DFT results

crystal	space group	case	method	remark	result
β-Si3N4(0001) with 6.0 NH2 and 6.0 NH per nm²	-	gain peak (mostly the scissor of NH2 bonded to Si) in the infrared difference spectrum (after less before, reacting groups only, field normal to the surface, 20 cm-1 line width) of the step N-H* + MoCl5 → N-MoCl4* + HCl, 1.5 nm² cell	r2SCAN+rVV10	such values missed their lab check in r2SCAN+rVV10; the product may have lower forms	harmonic wavenumber 1557 cm-1
amorphous SiO2 with 4.1 OH per nm²	-	band of the wag of CH2 bonded to C and N (mixed with the umbrella of CH3 bonded to C; 2 modes per cell) at the reacting site before the step O-H* + O-Hf(NEtMe)3* → (O)2Hf(NEtMe)2* + HNEtMe (earlier: Hf(NEtMe)4 binds at O-H and loses NEtMe as HNEtMe), 1.5 nm² cell	DFT-PBEsol	such values missed their lab check in r2SCAN+rVV10; one small patch, and a learned potential made the glass	harmonic wavenumber (intensity-weighted mean) 1314 cm-1
diamond cubic Si	Fd-3m, no. 227	F-Au pair (F_i–Au_Si), charge +1, Cs but nearly C3v symmetry, local vibrational mode: the only one found about its light atoms, mainly a stretch of Si-F	HSE06 at r2SCAN's lattice	further local modes may be missing	harmonic wavenumber (64-site cell, one k-point) 818 cm-1
alpha-Al2O3	-	Ga-C pair (Ga_Al–C_Al), charge +1, C1 symmetry, local vibrational mode: the 3rd highest of 3, mostly of atoms other than the defect's C	RPBE at r2SCAN's lattice	its lab check passed, but had no case like this	harmonic wavenumber 1029 cm-1
4H-SiC	P63mc, no. 186	C self-interstitial (C_i), 4H polytype, charge -1, Cs symmetry, local vibrational mode: the 3rd highest of 4, mostly of atoms other than the defect's C	DFT-r2SCAN	-	harmonic wavenumber 1027 cm-1; harmonic wavenumber (¹³C in place of ¹²C at a C 1.43 Å from the defect's C) 1000 cm-1
cubic GaAs	-	H-B pair (H_i–B_Ga), charge 0, C3v symmetry, local vibrational mode: the highest of 4, mainly a stretch of B-H	RPBE at r2SCAN's lattice	-	harmonic wavenumber (64-site cell, one k-point) 1983 cm-1
hydroxylated monoclinic HfO2(-111), with 2.3 terminal OH and 2.3 bridging OH per nm²	-	band of the bend of OH bonded to two Hf (the highest in wavenumber of 5 such; one mode per cell) at the reacting site after the step O-HfCl3* + H2O → O-HfCl2(OH)* + HCl (earlier: HfCl4 binds at O-H and loses Cl as HCl), 1.3 nm² cell	r2SCAN+rVV10	such values missed their lab check in r2SCAN+rVV10; the product may have lower forms	harmonic wavenumber 827 cm-1; harmonic wavenumber with D in place of H 609 cm-1
wurtzite GaN	P63mc, no. 186	F-Al pair (F_i–Al_Ga), charge +1, Cs symmetry, local vibrational mode: the 7th highest of 7, in a phonon gap	DFT-r2SCAN	its lab check passed, but had no case like this	harmonic wavenumber 398 cm-1
monoclinic ZrO2	-	H-Al pair (H_i–Al_Zr), charge -2, C1 symmetry, local vibrational mode: the 3rd highest of 3	HSE06 at r2SCAN's lattice	-	harmonic wavenumber (72-site cell, one k-point) 1005 cm-1
InGaZnO4	P2/m, no. 10	O-Si pair (O_i–Si_Ga), Ga and Zn ordered in rows, charge -1, C1 symmetry, local vibrational mode: the 2nd highest of 4	DFT-r2SCAN	its lab check passed, but had no case like this	harmonic wavenumber 902 cm-1; harmonic wavenumber (³⁰Si in place of ²⁸Si at the defect's Si) 893 cm-1
diamond-cubic Ge	-	interstitial C atom (C_i), at the measured lattice, charge 0, Cs symmetry, local vibrational mode: the 2nd highest of 3	RPBE	the ground state's spin is unsure	harmonic wavenumber (64-site cell, one k-point) 735 cm-1
bixbyite In2O3	Ia-3, no. 206	Si-N pair (Si_In–N_O), charge 0, C1 symmetry, further mode above the host's phonon bands: the only one, largest on an O with 3 In as neighbours	DFT-r2SCAN	the structure may be metastable in r2SCAN	harmonic wavenumber 690 cm-1